First-principles data

## B2AsP (I-42d), (116) surface
r²SCAN results
remark: may be polar
surface energy: 1.8 J/m2

## ZnCuAgSiTe4 (I-4), (101) surface
r²SCAN results
surface energy: 0.3 J/m2

## Ba4Ta2O9 (P-6), (11-22) surface
r²SCAN results
remark: may be polar
surface energy: 0.8 J/m2

## SrAlGeF (P3m1), (0001) surface
r²SCAN results
surface energy: 0.5 J/m2